| compound | case | method | remark | average phonon-defect scattering rate at 3 THz [ns⁻¹] | average phonon-defect scattering rate at 4 THz [ns⁻¹] | average phonon-defect scattering rate at 6 THz [ns⁻¹] | average phonon-defect scattering rate at 8 THz [ns⁻¹] | average phonon-defect scattering rate at 12 THz [ns⁻¹] | average phonon-defect scattering rate at 16 THz [ns⁻¹] |
|---|---|---|---|---|---|---|---|---|---|
| cubic BN | Si interstitial defect (Si_{i}), [defect] = 1×10²⁰ cm⁻³, q = +2, ignoring scattering from mobile carriers | PBEsol (partly with r2SCAN force constants) + T-matrix and Boltzmann transport | the same calculation in r2SCAN missed its lab check on dopants that give free carriers; the defect's scattering is probably a little low; from a small supercell, whose images affect the defect strongly | 7.8 | 87 | 290 | 190 | 320 | 230 |